Simulation summary

With DD-PBE0 on r2SCAN geometries, we obtain for an extra Y atom in amorphous LaAlO3 (charge +3, mean over cells) (remark: not checked against measurements; a learned potential made the glass) an E$_m$ for migration 10 Å away from the lowest-energy site of 3.56 eV.
With r²SCAN, we obtain for scandium interstitial in methylated silica glass (SiCOH) with two methyls per three silicon atoms (q = 0, average of the lowest-energy sites of the cells) (remark: the glass is a bond-switching model) a Q$_B$(Sc) of 1.72 e and a total spin moment of the cell of 1 Bohr magnetons.
Calculations on Co$_\text{Ti}$ in rutile titanium(IV) oxide (space group P4$_2$/mnm, tetragonal) (charge 0, spin 1/2, about C1 symmetry, nucleus: O with 3 Ti at 1.92 to 2.01 Å, 4.05 Å from the atom with the most spin) with DD-PBE0 on HSE06 geometries (remark: a lower, rearranged state exists) yield a ¹⁷O isotropic hyperfine coupling constant of -0.44 MHz, a ¹⁷O anisotropic HFCC A$_{aniso}$ (A∥ = A$_{iso}$ + 2A_aniso) of -0.72 MHz and a spin density integrated over the atom's Voronoi cell of 0.004 electrons.
With transition-state theory on RPBE with PBEsol's prefactor, we obtain for a single Co adatom at a close-packed step of Rh(100) (remark: the same calculation in r2SCAN+rVV10 missed its lab check on barriers) a rate constant k(25 °C) per path for hops along the step's lower edge of 70 s⁻¹, a rate constant k(100 °C) per path for hops along the step's lower edge of 11000 s⁻¹, a rate constant k(250 °C) per path for hops along the step's lower edge of 3.8e+06 s⁻¹ and a rate constant k(400 °C) per path for hops along the step's lower edge of 9.6e+07 s⁻¹.
With r2SCAN with a full core hole, we obtain for an O atom (neighbours Zn at 1.95 Å (which has 4 O), Zn at 2.03 Å (4 O), In at 2.06 Å (6 O), Zn at 2.26 Å (5 O)) in amorphous In-Zn-O with In:Zn = 1:2 (quenched, defect-free, sample ID 7, 1 eV broadening applied, energy calibrant: measured ZnO peak) (remark: such values missed their lab check; a learned potential made the glass) an O K-edge absorption threshold (taken at a cross-section of 0.25 Mb) of 531.35 eV, an E$_{centroid}$ (O K-edge XAS, 528–548 eV) of 538.72 eV, a photon energy of the 1st of 3 absorption maxima at the oxygen K edge of 533.1 eV, an energy of the 2nd of 3 peaks in the O K-edge XANES of 541.9 eV and an energy position of peak 3 of 3 in the O K-edge absorption spectrum of 546.6 eV.
With DD-r2SCAN, we obtain for V$_\text{Ga}$ in zinc-blende gallium monophosphide (space group F-43m, cubic) (total magnetic moment 1 μB for q = -2 and 0 μB for q = -3) a triple acceptor level (3-/2-) above E$_v$ of 1.19 eV and a triple acceptor level (3-/2-) below E$_c$ of 1.16 eV.
With harmonic transition-state theory on optB88-vdW//rev-vdW-DF2, we obtain for the dissociation of adsorbed CH$_3$CH$_2$I into adsorbed C$_2$H$_5$ and I on I-precovered Mo(110) (5.3 I atoms per nm²) (slab area 1.12 × 10⁻¹⁴ cm² per cell) (remark: the same calculation in rev-vdW-DF2 missed its lab check on clean surfaces' barriers) a lg(k$_{fwd}$/s⁻¹) at 200 °C of 6.9, a lg(k$_{fwd}$/s⁻¹) at 300 °C of 7.9 and a lg(k$_{fwd}$/s⁻¹) at 400 °C of 8.7.
Calculations on sulfur on the zinc sublattice at the Zn-core 30° Shockley partial dislocation in zinc monosulfide (space group F-43m, cubic) (Burgers vector 1/6⟨112⟩, line along ⟨110⟩, glide plane (111), core structure: glide set, unreconstructed, one defect per 15.2 Å of line) with HSE06 on r2SCAN geometries (remark: the same calculation in r2SCAN missed its lab check in Si; includes the potential of a charged line, which depends on the cell) yield a dislocation binding energy with the Fermi level at the middle of the band gap, positive if attractive, defect charge 0 in the bulk and -2 at the dislocation core of 2.56 eV, a dislocation binding energy of the defect with charge -1, positive if attractive of 2.42 eV and a dislocation binding energy of the defect with charge -2, positive if attractive of 3.41 eV.
Calculations on a free-standing (011) film of 8 cation layers cut from polar orthorhombic (Pca21) ZrO2 (polar axis c, at -3% biaxial strain, bare) with HSE06 on r2SCAN+rVV10 geometries (remark: not checked against measurements; it may have no barrier to the lower form; only metastable) yield a vacuum level difference between the polar faces (positive minus negative) of -1.50 eV.
Calculations on a single Ti adatom on bare TiN(111), ending in Ti with transition-state theory on r2SCAN+rVV10 with rev-vdW-DF2's prefactor (remark: this method missed its lab check on barriers; the slab's magnetism may be an artefact; only a scale, as the barrier is under 3 kT) yield a hopping rate per path in the easiest direction at 250 °C of 2.8e+11 s⁻¹ and a hopping rate per path in the easiest direction at 400 °C of 4.6e+11 s⁻¹.
With r²SCAN, we obtain for an H atom (neighbours Ga at 1.62 Å (which has 3 O), Ga at 1.88 Å (4 O); nearest O at 2.54 and 2.65 Å) at an O vacancy holding one H (charge 0; as H on metal; the missing O was bonded to 3 Ga and 1 Zn; nearest metals Ga at 1.7 Å, Ga at 1.9 Å, Ga at 2.5 Å, Zn at 2.7 Å and Ga at 3.6 Å) in amorphous multicomponent oxide with In, Ga and Zn cations in a mole ratio of 1:4:1 (remark: a learned potential made the glass; it may ionize in a larger cell; this form is never the stable one in HSE06) a s contribution to the local spin moment in the PAW sphere of 0.003 electrons.
With CCSD(T)//ωB97X-D3(BJ), we obtain for gaseous GeCl3(OEt) (name: trichloro(ethoxy)germane) (remark: not checked against measurements; the ion is at best metastable) an adiabatic IE of 10.25 eV.
Calculations on V_Se at an undissociated perfect screw dislocation in zinc monoselenide (space group F-43m, cubic) (b = 1/2⟨110⟩, u = ⟨110⟩, minimum-energy core found, linear defect density of one per 16.0 Å) with r²SCAN (remark: this method missed its lab check in Si; the core shifts or is rebuilt, so it depends on the defects' spacing) yield a dislocation binding energy of the defect with charge +2, positive if attractive of 1.30 eV and a dislocation binding energy of the defect with charge 0, positive if attractive of 1.48 eV.
With binary-encounter-Bethe (BEB) theory on G0W0 levels//ωB97X-D3(BJ), we obtain for gaseous CoH (name: cobalt monohydride) (remark: not checked against measurements) a total cross section for ionization by electron impact at 8 eV of 0.0310 Å², a total cross section for ionization by electron impact at 10 eV of 0.255 Å², a total cross section for ionization by electron impact at 12 eV of 0.678 Å², a total cross section for ionization by electron impact at 15 eV of 1.39 Å², a total cross section for ionization by electron impact at 20 eV of 2.33 Å² and a total cross section for ionization by electron impact at 30 eV of 3.50 Å².
Calculations on the S$_\text{O}$–F$_\text{i}$ pair in monoclinic hafnium(IV) oxide (space group P2$_1$/c, monoclinic) (lowest-energy configuration for each charge state) with HSE (remark: not checked against measurements) yield a ΔE$_f$ (q = -1, E$_F$ = E$_{VBM}$) at a hydrostatic volume change ΔV/V$_0$ = -1.5% of 174 meV, a ΔE$_f$ (q = -1, E$_F$ = E$_{VBM}$) at a hydrostatic volume change ΔV/V$_0$ = +1.5% of -150 meV, a formation enthalpy change of the defect in charge state -1 with -2% equibiaxial strain in the (001) plane, Fermi energy at the valence-band edge of 520 meV, a formation enthalpy change of the defect in charge state -1 with +2% equibiaxial strain in the (001) plane, Fermi energy at the valence-band edge of -470 meV, a formation energy change ΔE$_{form}$ at the VBM for defect charge -1 (uniaxial stress ∥ [100], -1% strain) of 48 meV and a formation energy change ΔE$_{form}$ at the VBM for defect charge -1 (uniaxial stress ∥ [100], +1% strain) of -58 meV.
Calculations on the reaction Zn-O-H* + SiH(NMe2)3 → Zn-O-SiH(NMe2)2* + HNMe2 (next cycle's ligand exchange; following O-H* + ZnMe2 → O-ZnMe* + CH4 and then O-ZnMe* + H2O → O-Zn(OH)* + CH4; the grafted Zn is bonded to one O and one OH of the surface) on α-cristobalite SiO2(101) with 4.9 single silanols per nm² (1.63 nm² cell) with HSE06-D3(BJ)//r2SCAN+rVV10 with a ωB97M-V cluster correction (remark: not checked against measurements; the by-product is still bonded; the reference surface relaxed to a lower form) yield an energy of reaction with all products still adsorbed, relative to the isolated reactants of -0.76 eV and a ΔE for desorption of the volatile product of 0.05 eV.
Calculations on oxygen interstitial close to the amorphous ZrO$_2$/amorphous Al$_2$O$_3$ interface (d = 3.2 Å from interface 2 into a-ZrO$_2$, bonding: 2 O (q = +2), 3 Zr (q = -2)) with HSE (remark: one site in one model; the defect moves or rebonds away from this site; its depth differs with its charge) yield a total spin magnetic moment (q = -1) of 1 Bohr magnetons, a distance from the O atom to its nearest bonded neighbor, Zr, in the -1 charge state of 2.075 Å, an atomic charge of O in the intrinsic atomic orbital basis, charge state -1 of -0.73 e and a Hirshfeld spin on the main spin-bearing atom, O, q = -1 of 0.66 Bohr magnetons.
Calculations on a surface Si atom (bonded to 3 Si, and to N of the adsorbate; 0.2 Å below the adsorbate-free surface's top heavy atom) beside reacted Ta(NtBu)(NEt2)3 (split into C12H29N3Ta (on Si) and C4H10N (on Si)) on clean Si(100)-p(2×2) with buckled dimers (adsorbate coverage of 0.42 per nm²) with HSE06 ΔSCF on r2SCAN+rVV10 geometries (remark: its lab check passed, but had no case like this; other products may be lower) yield an E$_B$(Si 2p3/2) (adsorbate-free surface E$_{vac}$ = 0, calibrated to one experimental line) of 104.43 eV and a silicon 2p3/2 core-electron binding energy shift (ΔCEBE) from the same level in the substrate of 0.13 eV.
Calculations on Ir on Nb's site in Nb (space group Im-3m) with r²SCAN (remark: the same calculation in PBEsol missed its lab check) yield an elastic dipole P, with P$_{ij}$ = P δ$_{ij}$ (positive for expansion of the host) of -6.3 eV.
Calculations on an In atom (bonded to 6 O at 2.18 to 2.39 Å) in amorphous In-Ga-Zn oxide (In:Ga:Zn = 5:1:3) (defect-free, quenched sample 5) with HSE06 on r2SCAN geometries (remark: such values missed their lab check, which had only other elements; a learned potential made the glass) yield a ¹¹⁵In quadrupole coupling C_Q (eQV_zz/h) of 213 MHz.
Calculations on the reaction Ge-H* + Si2Cl6 → Ge-Si(SiCl3)Cl2* + HCl (ligand exchange on a hydrogen-ended surface; SiCl3 = trichlorosilyl) on H-saturated Ge(100)-(2×1) dimer surface, one H per dimer atom (slab model with a 1.28 nm² lateral cell) with ωB97M-V//r2SCAN+rVV10 (remark: not checked against measurements) yield an adsorption energy of the reactant before it reacts (negative values mean binding) of -0.67 eV, an overall reaction energy, from separated reactants to separated products of 0.08 eV, a reaction energy at the most stable site found, from separated reactants to separated products of 0.02 eV, an E(adsorbed products) − E(separated reactants), before desorption of -0.06 eV and an energy cost of desorbing the gaseous product from the surface of 0.14 eV.
Calculations on an O atom (bonded to 2 In and 1 Ga; 3.08 Å from the defect) at interstitial H (charge -1; as a hydroxyl; nearest metals Ga at 2.4 Å, In at 2.6 Å, Ga at 2.8 Å, In at 3.0 Å and In at 3.1 Å) in amorphous In-Ga-O with In:Ga = 2:1 with HSE06 on r2SCAN geometries (remark: such values missed their lab check; a learned potential made the glass; metals trap two of the electrons, and in HSE06 such forms are almost never as stable as charge +1) yield a ¹⁷O quadrupolar coupling constant C_Q of 5.93 MHz.
With transition-state theory on PBEsol with r2SCAN+rVV10's prefactor, we obtain for a single Pb atom adsorbed on Ir(100) (remark: the same calculation in r2SCAN+rVV10 missed its lab check on barriers) a hopping rate per path in the easiest direction at 25 °C of 460 s⁻¹, a hopping rate per path in the easiest direction at 100 °C of 38000 s⁻¹, a hopping rate per path in the easiest direction at 250 °C of 5.6e+06 s⁻¹ and a hopping rate per path in the easiest direction at 400 °C of 9.1e+07 s⁻¹.
With optB88-vdW//rev-vdW-DF2, we obtain for SiH$_3$SiH$_2$SiH$_2$ on the PF$_3$-modified CoSi$_2$(111) slab (silicon termination, initial PF$_3$ surface density 1.8 per nm²) (slab area 1.12 × 10⁻¹⁴ cm² per cell) (remark: the same calculation in rev-vdW-DF2 missed its lab check on clean surfaces; a pose with a barely broken bond is lower; an adsorbed state may be short-lived) an E$_{ads}$ − E$_{ads}$(clean surface), positive if weaker of 0.06 eV.
With PBEsol on r2SCAN geometries, we obtain for vacancy-mediated migration of iron in tantalum disilicide (space group P6$_2$22, hexagonal) (on the Ta sublattice, in a pair with one Ta vacancy) a transition-state iron magnetic moment of 0 Bohr magnetons.
With PBEsol on HSE06 geometries, we obtain for the C$_\text{O}$–Y$_\text{Al}$ pair in corundum (aluminum(III) oxide) (charge +3, spin 1/2, about C1 symmetry, nucleus: Al with 5 O at 1.83 to 1.99 Å and 1 C at 2.19 Å, 2.19 Å from the atom with the most spin) (remark: the isotropic part lacks core polarization) an isotropic ²⁷Al HFCC of 13.1 MHz and an axial part b of the aluminum-27 hyperfine interaction (A∥ = A$_{iso}$ + 2b) of 4.78 MHz.
Calculations on Mo(C$_6$H$_6$)(CO)$_2$ + CH$_3$OH → MoH(C$_6$H$_6$)(CH$_3$O)(CO)$_2$ (gas phase, oxidative addition) with ωB97M-V//ωB97X-D3(BJ) (remark: this method missed its lab check on activation energies) yield an enthalpy barrier at 298 K with respect to the free reactants on the singlet potential energy surface of 27.0 kJ mol⁻¹.
With harmonic transition-state theory on rev-vdW-DF2, we obtain for the reaction Zr(CH2)* → Zr* + CH2* on Al-terminated D023-ZrAl3(110) (remark: this method missed its lab check on barriers) a lg(k$_{fwd}$/s⁻¹) at 200 °C of 3.3, a lg(k$_{fwd}$/s⁻¹) at 300 °C of 5.0, a lg(k$_{fwd}$/s⁻¹) at 400 °C of 6.1 and a log10 k$_b$ (s⁻¹ per site, unit coverages) at 300 °C of 5.4.
With HSE, we obtain for Ir$_\text{B}$ in zinc-blende boron monophosphide (space group F-43m, cubic) a nearest-neighbor Ir-P distance (charge state +1) of 2.19 Å, an Ir displacement from the ideal lattice site, charge state +1 of 0.09 Å, a nearest-neighbor Ir-P distance (charge state 0) of 2.16 Å, an Ir displacement from the ideal lattice site, charge state 0 of 0.28 Å, a nearest-neighbor Ir-P distance (charge state -1) of 2.17 Å and an Ir displacement from the ideal lattice site, charge state -1 of 0.28 Å.
With transition-state theory on r2SCAN+rVV10, we obtain for a lone Au adatom on biaxially stretched single-layer WS$_2$ (3% tensile strain) (remark: this method missed its lab check on barriers; the prefactor is assumed, and may be tenfold off) a hopping rate per path in the easiest direction at 25 °C of 1.3e+11 s⁻¹ and a hopping rate per path in the easiest direction at 100 °C of 3.6e+11 s⁻¹.
With r²SCAN, we obtain for an added Rh atom in a-Nb$_2$O$_5$ (q = +2, average of the lowest-energy sites of the cells) (remark: a learned potential made the glass) a Q$_B$(Rh) of 1.08 e and a total spin moment of the cell of 1 Bohr magnetons.
Calculations on a C atom (bonded to 2 F and C, and to W of the surface; one of 2 alike) of intact adsorbed hexafluorobutadiene on clean W(110) (adsorbate coverage of 0.88 per nm²) with r2SCAN ΔSCF on r2SCAN+rVV10 geometries (remark: not checked against measurements; at best metastable, as a reacted form is lower) yield a C 1s binding energy shift with respect to C bound to 2 F and another C in gaseous C$_4$F$_6$ (adsorbate-free surface's work function added) of -3.75 eV, an initial-state contribution to the C 1s core-level shift relative to C bonded to 2 F and C in gas-phase C$_4$F$_6$ (work function of the adsorbate-free surface added) of -0.86 eV and a C 1s binding-energy shift due to final-state screening (relative to C with bonds to 2 F and C in C$_4$F$_6$ vapour, after adding the adsorbate-free surface's work function) of -2.89 eV.